crystal  space group  system  functional  remark  E<sub>f</sub> [eV]
IrRh  R-3m, #166  C<sub>i</sub> (q = 0) center, 32-atom cell, Rh-rich  r2SCAN  doubtful  1.69
Ta4Ga2N  Pbam  neutral Ga vacancy, 28-atom cell, from the pure elements  PET-OMat-S (machine-learned potential)  -  2.95
Ta11Nb  C2/m  neutral Ta vacancy (site 3 of 5), 36-atom cell, Ta-rich  r2SCAN  -  3.22
FeCo<sub>3</sub>Pt<sub>4</sub>  I4/mmm, #139  Co<sub>Fe</sub> (q = 0) center, 32-atom cell, from the pure elements  PBEsol  -  0.35
La<sub>2</sub>PtZn<sub>3</sub>Ga<sub>4</sub>  P-4m2, #115  Ga<sub>i</sub> (q = 0) center, 30-atom cell, from the pure elements  r2SCAN  -  1.42
InGa<sub>4</sub>Al<sub>2</sub>As<sub>7</sub>  R3m, #160  V<sub>As</sub> (q = 0) center (site 3 of 7), 42-atom cell, from the pure elements  r2SCAN  -  4.50
TiMo5Pt2  P-4m2  neutral H interstitial, 32-atom cell, from the pure elements  MS1  doubtful: it includes the strain energy of another functional's geometry  0.10
CaZn<sub>4</sub>Si<sub>3</sub>  P4/mmm, #123  Si<sub>i</sub> (q = 0) center, 32-atom cell, from the pure elements  MACE-MPA-0 (machine-learned potential)  -  2.37
AlBAs<sub>2</sub>  P1, #1  Al<sub>B</sub> (q = 0) center (site 1 of 3), 24-atom cell, from the pure elements  r2SCAN  -  -0.79
Nb<sub>11</sub>W<sub>5</sub>  Pm-3m, #221  V<sub>W</sub> (q = 0) center (site 2 of 3), 32-atom cell, W-rich  PET-OMAD-S (machine-learned potential)  -  2.75
Pd<sub>3</sub>AgCu<sub>2</sub>  P4/mmm, #123  Cu<sub>Pd</sub> (q = 0) center (8-fold site), 24-atom cell, from the pure elements  rev-vdW-DF2  doubtful: it includes the strain energy of another functional's geometry  -0.12
TaAs<sub>2</sub>  C2/m, #12  Ta<sub>As</sub> (q = 0) center (5-fold site), 36-atom cell, As-rich  BEEF-vdW  doubtful: it includes the strain energy of another functional's geometry  4.31
Pd2Au  I4/mmm  neutral B interstitial, 27-atom cell, Pd-rich  rev-vdW-DF2  doubtful: it includes the strain energy of another functional's geometry  -0.71
Rh<sub>4</sub>NiSi<sub>2</sub>  R-3m, #166  V<sub>Rh</sub> (q = 0) center (5-fold site), 28-atom cell, from the pure elements  MACE-MPA-0 (machine-learned potential)  -  0.48
Ta3NbV2C6  P3m1  neutral C vacancy (site 1 of 6), 48-atom cell, from the pure elements  PBEsol  -  0.43
Ca<sub>2</sub>ScPt<sub>7</sub>P<sub>3</sub>  I-4m2, #119  Pt<sub>P</sub> (q = 0) center (4-fold site), 26-atom cell, from the pure elements  PET-OMat-S (machine-learned potential)  -  2.35
Mg<sub>3</sub>Pt<sub>12</sub>Ge  P4/mmm, #123  Mg<sub>Pt</sub> (q = 0) center (site 3 of 5), 32-atom cell, from the pure elements  r2SCAN  -  -0.71
Mg2IrCu3  R-3m  neutral Mg-on-Ir antisite, 24-atom cell, from the pure elements  mBEEF  doubtful: it includes the strain energy of another functional's geometry  0.91
Hf6RuAl2  P-62m  neutral Ru-on-Hf antisite (13-fold site), 27-atom cell, from the pure elements  PET-MAD-S 1.6 (machine-learned potential)  -  0.41
MnFe<sub>3</sub>Co<sub>3</sub>Pt  P4mm, #99  Co<sub>Fe</sub> (q = 0) center (next to 2 Co, 6 Fe, 2 Mn and 2 Pt), 32-atom cell, from the pure elements  PBEsol  not the ground state  -0.11
Ta<sub>4</sub>CoSi  P4/mcc, #124  He<sub>i</sub> (q = 0) center, 24-atom cell, from the pure elements  HSE06  doubtful: it includes the strain energy of another functional's geometry  3.96
Nb<sub>3</sub>Mn<sub>8</sub>Si  P3m1, #156  V<sub>Nb</sub> (q = 0) center (next to 12 Mn and 4 Nb), 36-atom cell, from the pure elements  r2SCAN  doubtful  3.66
Fe<sub>2</sub>Pd  Fd-3m, #227  Pd<sub>Fe</sub> (q = 0) center, 24-atom cell, Pd-rich  rMS-RPBEl  doubtful: it includes the strain energy of another functional's geometry  0.15
Sc<sub>3</sub>In<sub>2</sub>GaN<sub>6</sub>  P-3m1, #164  V<sub>Sc</sub> (q = 0) center (site 2 of 2), 36-atom cell, from the pure elements  r2SCAN  -  10.25